With ωB97X-D3(BJ), we obtain for the product complex of the gas-phase reaction HfCpCl3 + SiH(OSiH3)3 → Hf(Si(OSiH3)3)Cl3 + CpH (singlet; second reactant: a molecular model of a hydride; surface modeled: silica) a molar entropy at 298 K and 1 bar referenced to the isolated reactants of -182.1 J/(mol K), a Hf–O bond length (additional bond between the reactants) of 2.23 Å, a MBO(Hf–O) for the additional bond between reactants 1 and 2 of 0.38 and a net Hirshfeld charge on the first reactant moiety of 0.08 e.

Calculations on an intermediate in the gas-phase ligand metathesis HfF4 + AlCl3 → HfClF3 + AlCl2F (singlet, with both the old and the new bonds) with ωB97X-D3(BJ) yield a molar entropy at 298 K and 1 bar referenced to the isolated reactants of -151.7 J/(mol K) and a net Hirshfeld charge on the first reactant moiety of -0.01 e.